| crystal | symmetry | system | theory | result |
|---|---|---|---|---|
| PdSbTe | P213, no. 198 | - | r2SCAN+rVV10 | magnetic moment 0.00 μB/atom |
| AgAlGeSe4 | I-4, no. 82 | (001) surface plane | r2SCAN+rVV10 | surface energy 0.69 J/m2 |
| AgPS | Pnma | - | r2SCAN+rVV10 | volume 20.4 Å³/atom |
| Cu2ZnSiSe2S2 | C2, no. 5 | - | derived from AMSET without the carriers' screening of phonons (r2SCAN's bands fitted to HSE06's, with spin-orbit coupling), and from the phonons' Boltzmann equation (r2SCAN) | peak figure of merit with electrons at 600 K for the lattice scaled from 300 K 0.122 |